ωB97M-V/SMD//B3LYP-D4 with no outer waters gives the aqueous [V(NH₃)(H₂O)₅]³⁺ ion (triplet state, octahedral geometry) a Wiberg bond order from V to ammonia of 0.43, a lowest Wiberg bond order from V to water of 0.33 and a highest Wiberg bond order from V to water of 0.41. transition-state theory on PBEsol with r2SCAN+rVV10's prefactor predicts that an individual Ni adatom on the (2×1) reconstruction of Si(100) with all dimer atoms singly Cl-terminated (remark: the same calculation in r2SCAN+rVV10 missed its lab check on barriers; it lies within the top layers, so is no ordinary adatom) has a rate per path of hopping in the second easiest direction (25 °C) of 1.6e-13 s⁻¹, a rate per path of hopping in the second easiest direction (100 °C) of 2.2e-08 s⁻¹, a rate per path of hopping in the second easiest direction (250 °C) of 0.016 s⁻¹ and a rate per path of hopping in the second easiest direction (400 °C) of 28 s⁻¹. PBEsol ΔSCF on r2SCAN+rVV10 geometries predicts that a C atom (in C16H36MgN4; bonded to H, N and 2 C; one of 4 alike) of reacted bis(N,N'-diisopropylacetamidinato)magnesium (turned into C16H36MgN4 (with H2 from the slab, on O)) on α-cristobalite SiO₂(101) slab with single (Q3) silanols at a coverage of 4.9 nm⁻² (adsorption density 0.61 nm⁻²) (remark: its lab check passed, but had no case like this; other products may be lower) has a core-level C 1s binding energy (from the vacuum level of the adsorbate-free surface, calibrated to one measured line) of 291.91 eV. ωB97M-V/SMD//B3LYP-D4 gives the aqueous hydrolysis of the Si-O bond of Si(NHSiH₃)(OSiH₃)(OH)-OSiH₃ (SiON cluster model) assisted by H₃PO₄ (associative pathway, 3 additional explicit waters, etchant concentration 1 mol/L) (remark: this method missed its lab check) a Gibbs energy of the third intermediate relative to the separated reactants (adduct, 25 °C) of 77.6 kJ/mol, a Gibbs energy of the fourth transition state relative to the separated reactants (Si-O breaks, 25 °C) of 77.7 kJ/mol and a Gibbs energy of the product complex relative to the separated reactants (25 °C) of 41.8 kJ/mol. r2SCAN ΔSCF gives a Ga atom (neighbours O at 1.81, 1.86 and 1.97 Å; H at 1.56 Å; nearest metal Zn at 2.87 Å; 1.56 Å from the defect) at an O vacancy holding two H (charge 0; as two H on metals; the missing O was bonded to 2 Ga and 1 Zn; nearest metals Ga at 1.9 Å, Zn at 1.9 Å, Ga at 2.2 Å, Ga at 2.8 Å and In at 3.6 Å) in amorphous InGaZnO_x (In/Ga/Zn molar ratio 2/1/1) (remark: not checked against measurements; a learned potential made the glass; includes a lasting rearrangement of the glass) a core-level Ga 2p binding-energy shift (relative to its element's mean in the defect-free film) of 0.28 eV. PBEsol on HSE06 geometries gives the Zn_Ga defect in GaN (charge 0, spin 1/2, about Cs symmetry, nucleus: N with 3 Ga at 1.91 to 1.93 Å and 1 Zn at 1.99 Å, 3.32 Å from the atom with the most spin, mean of 2 alike) an isotropic ¹⁴N hyperfine coupling a of 1.32 MHz, an axial ¹⁴N hyperfine coupling b (A∥ = a + 2b) of 2.40 MHz, a quadrupole coupling eQVzz/h of ¹⁴N of -0.81 MHz and a net spin on the atom (in its Voronoi cell) of 0.046 electrons. CCSD(T)//ωB97X-D3(BJ) predicts that the gas-phase ion-pair formation e⁻ + GeMe3(SiH3) → GeMe2(SiH3)⁺ + CH3⁻ + e⁻ (remark: not checked against measurements) has a thermochemical threshold energy at 0 K of 9.82 eV. r2SCAN+rVV10//rev-vdW-DF2 predicts that CH₃C(C)C(CH₂)CH₃* → CH₃C(CH₂)C(C)CH₂* + H* on Ru(10-15) (remark: the same calculation in rev-vdW-DF2 missed its lab check) has an activation barrier from the adsorbed reactant of 0.15 eV. r2SCAN+rVV10 with HSE06 band edges predicts that the W_Al defect in AlIn₃As₄ (P-43m, no. 215) (ordered alloy, under the most favorable growth conditions for the defect, Δμ_W = 0 eV and Δμ_Al = -1.03 eV relative to the elemental phases) (remark: the defect may not keep this charge in a larger cell; not checked against measurements) has a formation energy with Fermi level at valence band top (charge +3) of 1.85 eV. r2SCAN+rVV10 gives the etch step (*Ge)(*Si)SiF2 + HF(g) → (*Ge)SiF3 + *SiH (HF breaking the Si-Si back bond; once the site has reacted with 1 F2) on Si₀.₅Ge₀.₅(100)-(2×1):F (one F per dimer atom) (at the Si that starts bonded to F at 1.59, F at 1.59, Si at 2.34 and Ge at 2.38 Å, whose 2.34 Å bond breaks, 1.22 nm² cell) (remark: one random arrangement of the alloy) a Si-F distance at the transition state (a bond that the reaction forms) of 1.79 Å, a Si-H distance at the transition state (a bond that the reaction forms) of 1.90 Å, a F-H distance at the transition state (a bond that the reaction breaks) of 1.10 Å, a Si-Si distance at the transition state (a bond that the reaction breaks) of 2.83 Å and a lower bound on the transition state's imaginary frequency of 721 cm-1. r2SCAN predicts that the 30° Shockley partial dislocation on the basal plane in SiC (P6₃mc, no. 186) (4H polytype, Burgers vector 1/3⟨1-100⟩, line along ⟨11-20⟩, glide plane (0001), core structure: shuffle set, without the glide set's core column, dipole array with cores 17 Å apart) (remark: not checked against measurements; the cell has little or no gap, so it may not be converged) has a smallest bond angle (at the C core) of 100 degrees and a largest bond angle (at the C core) of 121 degrees. r2SCAN+rVV10 gives a shorted capacitor of wurtzite ZnO (0001) between Ta-ended TaN(111) electrodes (8 cation planes thick, rock-salt TaN strained to fit the film, single domain, planes counted from the interface that the polarization points away from) (remark: not checked against measurements; an interface reacted) a mean cation Bader charge in cation plane 1 of 0.44 e, a mean cation Bader charge in cation plane 2 of 1.26 e, a mean cation Bader charge in cation plane 3 of 1.27 e, a mean cation Bader charge in cation plane 4 of 1.27 e, a mean cation Bader charge in cation plane 5 of 1.27 e and a mean cation Bader charge in cation plane 6 of 1.27 e. transition-state theory with Eckart tunneling on ωB97M-V//ωB97X-D3(BJ) gives the gas-phase reaction MoO2Br2 + SiH(OSiH3)3 → MoO2(Si(OSiH3)3)Br + HBr (second reactant: a molecular model of a hydride; surface modeled: silica) (remark: not checked against measurements; another of the model's groups binds in the highest saddle, which may lie too low) a log10 of the rate constant in cm³ molecule⁻¹ s⁻¹ (100 °C, high-pressure limit) of -38.7, a log10 of the rate constant in cm³ molecule⁻¹ s⁻¹ (200 °C, high-pressure limit) of -33.9, a log10 of the rate constant in cm³ molecule⁻¹ s⁻¹ (300 °C, high-pressure limit) of -30.8 and a log10 of the rate constant in cm³ molecule⁻¹ s⁻¹ (400 °C, high-pressure limit) of -28.5. B2GP-PLYP-D3(BJ)//ωB97X-D3(BJ) gives the gas-phase dissociative ionization e⁻ + SiMe2(NHtBu) → SiMe2 + NHtBu⁺ (rearranged) + 2 e⁻ (remark: not checked against measurements) a thermochemical threshold energy at 0 K of 8.15 eV. HSE06 (relaxed in HSE06) + transition-state theory with r2SCAN prefactors predicts that H interstitial in amorphous In-Ga-Zn-O (In:Ga:Zn = 1:4:1) (mean value over samples) (remark: a learned potential made the glass; the activation energy is too high, to judge by measurements) has an activation energy of the defect's diffusivity (charge +1, 100 to 400 °C) of 1.39 eV. RPBE//rev-vdW-DF2 predicts that the (021) surface of ZrSi2 (Cmcm) (outer planes as cut: Si/Si/Si/Si at depths of 0.0/0.4/1.3/1.6 Å, axes: 3.7 × 14.8 × 3.7 Å) (remark: not checked against measurements; the surface reconstructs far from this termination) has a surface energy (at mid-range chemical potentials) of 1.73 J/m2.